Calculations on Pb3Nb4O13 (R3m) with DFT (r2SCAN) yield a magnetization M of 0.00 μB per atom.
Calculations on Ag₂Al₂AuGa₄Li₃O₁₂ (C2/m) with an optimally tuned hybrid with spin-orbit coupling yield a calculated band gap E_g of 3.13 eV.
Calculations on Ga₄O₅ (C2/m) with DFT (r2SCAN) yield an incompressibility of 130 GPa.
With hybrid DFT (HSE06), we obtain for InLiMgO₄Zn (I4̄m2) a calculated band gap E_g of 3.46 eV.
Calculations on Ag2HgGeTeS3 (Cm) with r²SCAN+rVV10 yield a magnetization M of 0.00 μB per atom.
With r²SCAN0, we obtain for ordered Sr₂Mg₀.₅Zn₀.₅Pt₃F₁₈ (P1) a volume per atom of 14.3 Å³/atom.
With r²SCAN+rVV10, we obtain for AlLa₃O₆ (Cmc2₁) a magnetization M of 0.00 μB per atom.
Calculations on NaLa3SiSe3 (I4132) with hybrid DFT (HSE06) yield a calculated minimum direct band gap of 0.50 eV and a calculated E_g (with SOC) of 0.38 eV.
Calculations on Ba₇Cu₄HgIr₄O₂₄ (P2) with r²SCAN+U yield a volume per atom of 13.3 Å³/atom.
Calculations on BC₂N (Cm) with DFT (r2SCAN) yield a volume per atom of 9.2 Å³/atom.
Calculations on neutral Va_{Ni} in ordered NiGe₀.₂₅Si₀.₇₅ (P2₁/m) with DFT (r2SCAN) yield a total magnetic moment difference (cell with one vacancy minus perfect cell) of 0.00 μ_B.
With r²SCAN+rVV10, we obtain for As₂GeTe₄ (P4₂/m) a volume per atom of 34.5 Å³/atom.
Calculations on Gd2YMg2Si3O11N (I-4) with hybrid DFT (HSE06) yield a calculated minimum direct band gap of 3.68 eV and a calculated E_g (with SOC) of 3.67 eV.
With DFT (r2SCAN), we obtain for cubic gallium(III) arsenide a ΔE_f of -0.45 eV atom⁻¹. In the lab, it shows a formation enthalpy of -71 kJ/mol, or -0.368 eV/atom (298 K).
With DFT (r2SCAN), we obtain for BiInTi₂ (P4/nmm) a mass per unit volume of 7.12 g/cm³, an E_compound − E_competing phases of 218 meV per atom, a cohesive energy of 3.55 eV atom⁻¹ and an electronic density of states at the Fermi level N(E_F) of 0.63 per eV per atom.
With DFT (r2SCAN), we obtain for MoN₄Y₂(010) surface (Pnma) an ionization energy of 3.45 eV.
With r²SCAN+rVV10, we obtain for NbPS (Immm) an incompressibility of 153 GPa.
With hybrid DFT (HSE06), we obtain for Cr₃Mg₂N₅ (Cmc2₁) a calculated band gap E_g of 0.00 eV.
Calculations on Hg₈Mg₇S₈Se₈Tc (R3m) with r²SCAN+rVV10 yield a largest atom-resolved magnetic moment of 3.29 μ_B, a saturation magnetic polarisation J_s of 0.00 T and an energetic preference for ferromagnetism over the lowest-lying alternative ordering of -10 meV per magnetic atom.
Calculations on strontium zincate (SrZnO₂) (Pnma) with the study of doping limits (r²SCAN, against HSE06's band edges) yield a p-type pinning level E_pin − E_VBM of 0.34 eV and an E_C − E_F at the n-type doping limit of 0.13 eV.
With DFT (r2SCAN), we obtain for Li3As4O12 (C2/m) (remark: the magnetic order is undecided) a largest atom-resolved magnetic moment of 0.38 μ_B, a saturation magnetic polarisation J_s of 0.06 T and an energetic preference for ferromagnetism over the lowest-lying alternative ordering of 0.0 meV per magnetic atom.
Calculations on Cu₇O₁₂Sr (Im3̄) with DFT (r2SCAN) yield an incompressibility of 193 GPa.
With r²SCAN+U, we obtain for Ba₂MoO₆Y (C2/m) a ΔE_f of -3.09 eV atom⁻¹.
With DFT (r2SCAN), we obtain for O₅Pb₃Ti (P2₁) a magnetization M of 0.00 μB per atom.